half-Heusler RhTiSb by DFT-r2SCAN => E$_f$ -0.94 eV/atom